Simulation summary

Ti₂RuNiGe₂ in Pmn2₁, no. 31
functional: LDA
density of states within about 0.4 eV of the Fermi energy: 0.695 states/eV per atom

Ba4Mg2RhCu in P-6m2, neutral Mg vacancy (next to 3 Rh), 32-atom cell
functional: PBEsol
density of states within about 0.4 eV of the Fermi energy: 0.826 states/eV per atom

UIr₂Ge₂ in I4/mmm, no. 139, substitutional Ru on the Ir site (Ru_Ir), 1 out of 10
functional: LDA
remark: not the ground state
density of states within about 0.4 eV of the Fermi energy: 1.636 states/eV per atom
electron spin polarization in an energy window around EF: 63.88 %
net spin magnetic moment per cell: 10.45 Bohr magnetons
maximum site-projected spin moment: 1.874 Bohr magnetons

SnGeTe₃, substitutional Al on the Ge site (Al_Ge) in a sheet, 1 out of 6
functional: r2SCAN
remark: doubtful: the average over energy may be far from the value at the Fermi level itself, and can even change the other way
density of states within about 0.4 eV of the Fermi energy: 0.373 states/eV per atom

PdNb₂S₄Se₂ in C2/m, no. 12
functional: TM
density of states within about 0.4 eV of the Fermi energy: 0.171 states/eV per atom

SrScAs in P4/nmm, neutral Sc-on-As antisite, 48-atom cell
functional: TM
density of states within about 0.4 eV of the Fermi energy: 1.004 states/eV per atom

FeCoNiB3 in Cm
functional: HISS
density of states within about 0.4 eV of the Fermi energy: 0.177 states/eV per atom
electron spin polarization in an energy window around EF: -2.66 %
maximum site-projected spin moment: 2.433 Bohr magnetons

ScHf₂Co₄Si₄ in C2/m, no. 12, substitutional Nb on the Hf site (Nb_Hf), 1 out of 6
functional: HSE06
density of states within about 0.4 eV of the Fermi energy: 0.386 states/eV per atom

Ta₂Pd₉Zn in P4/mmm, no. 123, neutral Pd-on-Ta antisite defect (Pd_Ta), simulation box of 24 atoms
functional: r2SCAN+SOC
density of states within about 0.4 eV of the Fermi energy: 0.591 states/eV per atom

MoSi2-type Au₂Al, substitutional Hg on the Al site (Hg_Al), 1 out of 9
functional: HSE06
density of states within about 0.4 eV of the Fermi energy: 0.212 states/eV per atom

ordered Ba₀.₅Ca₀.₅Mg₀.₅Zn₀.₅ in F-43m, no. 216, neutral vacant Zn site (Va_Zn), simulation box of 32 atoms
functional: optB88-vdW
density of states within about 0.4 eV of the Fermi energy: 0.840 states/eV per atom

Ti₄VC₂N₃ in R3m, no. 160, substitutional Pb on the Ti site (Pb_Ti) (site 1 of 4), 1 out of 16
functional: r2SCAN
density of states within about 0.4 eV of the Fermi energy: 0.398 states/eV per atom